DFT results

At the optB88-vdW level, InTaO4 in Cmmm ((001) biaxial strain, ε = +1.5%) shows a theoretical bandgap energy of 2.35 eV. At the r2SCAN level, TiAu2 in I4/mmm ((100) biaxial strain, ε = -1.2%) shows a theoretical bandgap energy of 0.00 eV.